| Formula | Symmetry | System | Functional | Lowest optical phonon at the zone centre (negative if imaginary) [cm⁻¹] |
|---|---|---|---|---|
| CuAl2-type Ta2Ni | I4/mcm | -1% biaxial strain in the (100) plane | PBEsol | 79.62 |
| AsB5P3Sb | R3m | +3.6% [1-100]/[0001] shear strain | r2SCAN | 92.49 |
| CdCu2Se4Si | I-42m | - | MACE-MPA-0 (machine-learned potential) | 47.93 |
| SnGeTiO6 | P312 | on the lattice of SnGeSiO6 | SOGGA11 | 111.5 |